Calculations on Ta2WS2Se4 (P3m1) with HSE06+D3(BJ) yield a theoretical band gap of 0.00 eV.
With B3PW91, we obtain for RbCsAg2Te2 (P-3m1) a theoretical band gap of 1.69 eV.
Calculations on gallium(III) nitride (P4_2/mnm) with GFN1-xTB (tight binding) yield a shear modulus (Hill average) of 43.94 GPa, a Young's modulus (Hill average) of 113.4 GPa, an elastic constant C11 of 142.9 GPa, an elastic constant C12 of 56.73 GPa, an elastic constant C13 of 58.13 GPa and an elastic constant C33 of 187.0 GPa. As measured, GaN (P63mc) has a Young's modulus of 308 GPa (single crystal). As measured, GaN (wurtzite, P63mc) has a shear modulus of 121 GPa (single crystal, indentation).
Calculations on In2Ga3Al3N8 (P3m1) with HSE yield a theoretical smallest direct gap of 2.234 eV and a hole mass (harmonic mean over directions) of 0.732 m_e.
Calculations on Nb3SnC (Cmcm) (+1% biaxial strain in the (100) plane) with GGA-PBEsol yield a volume of 16.0 Å³/atom.
With HSE, we obtain for Ta4Co7Ag (R-3m) (remark: doubtful: it includes the strain energy of another functional's geometry) a formation energy of 0.04 eV/atom.
Calculations on TiSi2O6 (C2) with GGA-PBEsol (remark: without LO-TO splitting) yield a highest zone-center phonon of 1093 cm-1.
With MACE-MPA-0 (machine-learned potential), we obtain for Ti2Co4ZnAl (P4/mmm) (remark: without LO-TO splitting) a highest zone-center phonon of 370 cm-1.